Calculated properties

In2GeS4 (#12) was studied in hybrid DFT (HSE06), where its valence-band N_v*K* at the HSE06 level equals 4.9, its smallest principal hole effective mass (HSE06) equals 0.29 m0, its m_h* in the heaviest direction (HSE06) equals 2.63 m0, its smallest HSE06-calculated vertical energy distance from the hole band to the next band near the VB edge equals 1.17 eV, its assured hole Fermi surface complexity factor (HSE06) equals 1.9 and its assured DOS mass m_d* for holes from HSE06 equals 0.73 m0.
The O interstitial in ScSi3 (#63) was studied in DFT (r2SCAN), where its single-atom oxygen binding energy in the host equals 2.45 eV, its ΔV_rel(O_i) equals 14.1 Å³ and its total magnetic moment of the cell with one extra O atom relative to the pristine cell equals 0.00 μ_B.
Within DFT (r2SCAN), Ho2NiIn (#123) is found to have an average energy of a set of vacancies of 0.98 eV.
mullite-type YMn2O5 was studied in r²SCAN+U (on a learned potential's structures, which DFT didn't relax again where its forces were small, with any size correction from that potential's own relaxations), where its E_m (H_i, lowest-barrier path) equals 0.74 eV.
Within r²SCAN+rVV10, the (112) surface of CaAg2Bi2 (P4/nmm) is found to have an E_surf of 0.58 J m⁻².
Rb2SbBr5 (#62) was studied in r²SCAN+rVV10, where its mean atomic volume equals 36.0 Å3/atom.
The (001) surface of Ag3BiTe4 (P-1) was studied in r²SCAN+rVV10, where its E_surf equals 0.45 J m⁻².
the ScNiIn (311) surface (#51) (slab: large) was studied in DFT (r2SCAN), where its energy of hydrogen adsorption with the regularized-restored SCAN (r²SCAN) functional equals -0.986 eV.
tetragonal TlInTe2 (I4/mcm) was studied in an optimally tuned hybrid (PBE-based, with a spin-orbit correction), where its offset of the lowest direct gap above the band gap, calculated with the optimally tuned hybrid equals 0.04 eV.
The (211) surface of Y2Cu2Cd (P4/mbm) was studied in DFT (r2SCAN), where its E_surf equals 1.18 J m⁻².
Within DFT (r2SCAN), SrSmAl3O7 (#35) (remark: 4f moments left out) is found to have a total magnetic moment per atom of 0.00 μB per atom.
A neutral Mo monovacancy in AlMoO4 (#65) was studied in r²SCAN+U, where its vacancy-induced Δμ_tot equals 2 μ_B.